We ran LAK on r2SCAN geometries on AlSb (F-43m) at a substitutional C doping level of 2.7×10²⁰ cm⁻³ (Al-site dopant fraction x = 1.56%) (periodic impurity array (q = 0), undoped r2SCAN+rVV10 latt. params., w/o SOC) (remark: not checked against measurements; one dopant per cell can't show mixed charge states) and found that its no. of free carriers per dopant (host conduction or valence band) is 0.00.
We ran TASK on r2SCAN geometries on In2O3 (cubic, Ia-3) with 6.25% Bi occupancy of the In sublattice (1.9×10²¹ cm⁻³) (neutral dopant in a periodic supercell, site coordinated by 6 O, undoped r2SCAN lattice parameters, site symmetry -3, without SOC) (remark: not checked against measurements; another form is close in energy, and other methods may prefer it; one dopant per cell can't show mixed charge states) and found that its no. of free carriers per dopant (host conduction or valence band) is 0.00.
When 2H-MoS2 (P63/mmc) with O on 2.08% of the S sites (7.7×10²⁰ cm⁻³) (bulk layered crystal, periodic array of neutral dopants, at the undoped r2SCAN+rVV10 lattice, no spin-orbit coupling) is calculated with HSE06 on r2SCAN+rVV10 geometries (remark: not checked against measurements), the no. of free carriers per dopant (host conduction or valence band) is 0.00 and the calculated band gap of the pristine host is 1.489 eV.
When P-doped GaN (P63mc, 6.25% of N sites substituted, 2.7×10²¹ cm⁻³) (without spin-orbit coupling, periodic arrangement of neutral dopant atoms, undoped bulk r2SCAN cell dimensions) is calculated with LAK on r2SCAN geometries (remark: not checked against measurements), the no. of free carriers per dopant (host conduction or valence band) is 0.00.
When rutile GeO2 (P42/mnm) with Zr at 2.08% of the Ge positions and a dopant density of 7.5 × 10²⁰ /cm³ (without spin-orbit coupling, periodic arrangement of neutral dopant atoms, undoped bulk r2SCAN cell dimensions) is calculated with TASK on r2SCAN geometries (remark: not checked against measurements), the no. of free carriers per dopant (host conduction or valence band) is 0.00.
We ran r2SCAN on r2SCAN+rVV10 geometries on Re-doped 2H-MoTe2 (P63/mmc) with 2% of Mo sites substituted (2.6×10²⁰ cm⁻³) (bulk layered crystal, periodic neutral dopants, undoped r2SCAN+rVV10 lattice, site symmetry mm2, no SOC) (remark: not checked against measurements; another form is close in energy, and other methods may prefer it; one dopant per cell can't show mixed charge states) and found that its no. of free carriers per dopant (host conduction or valence band) is 0.00.
When indium-doped α-Ga2O3 (R-3c), 3.12% Ga-site substitution, 1.3×10²¹ cm⁻³ (without spin-orbit coupling, periodic arrangement of neutral dopant atoms, undoped bulk r2SCAN cell dimensions) is calculated with DFT-r2SCAN (remark: not checked against measurements), the no. of free carriers per dopant (host conduction or valence band) is 0.00.
We ran HSE06 on r2SCAN geometries on MgZnO2 (Pmc21) with Hf replacing 12.5% of the Mg atoms, i.e. 2.6×10²¹ Hf atoms per cm³ (ordered alloy, neutral dopant supercell, cell not relaxed after doping (undoped r2SCAN lattice), m site, no spin-orbit) (remark: not checked against measurements; the host is distorted throughout the cell; one dopant per cell can't show mixed charge states) and found that its no. of free carriers per dopant (host conduction or valence band) is 0.00.
We ran HSE06 on r2SCAN geometries on rutile GeO2 (P42/mnm) with Ti on 6.25% of the Ge sites (2.2×10²¹ cm⁻³) (periodic array of neutral dopants, at the undoped r2SCAN lattice, no spin-orbit coupling) (remark: not checked against measurements) and found that its no. of free carriers per dopant (host conduction or valence band) is 0.00, its calculated band gap of the pristine host is 3.719 eV and its calculated eigenvalue gap between occupied and empty bands of the doped system on the k-mesh used is 3.977 eV.
When C-doped 2H-WSe2 (P63/mmc) with 2.08% of Se sites substituted (6.7×10²⁰ cm⁻³) (neutral dopants periodically arranged in the layered bulk, cell fixed to the undoped r2SCAN+rVV10 one, spin-orbit interaction omitted) is calculated with r2SCAN on r2SCAN+rVV10 geometries (remark: not checked against measurements; one dopant per cell can't show mixed charge states), the no. of free carriers per dopant (host conduction or valence band) is 0.00.
We ran TASK on r2SCAN geometries on cubic BN (F-43m) with Ge on 3.12% of the N sites (2.7×10²¹ cm⁻³) (periodic array of neutral dopants, at the undoped r2SCAN lattice, site symmetry 3m, no spin-orbit coupling) (remark: not checked against measurements; another form is close in energy, and other methods may prefer it; one dopant per cell can't show mixed charge states) and found that its no. of free carriers per dopant (host conduction or valence band) is 0.00.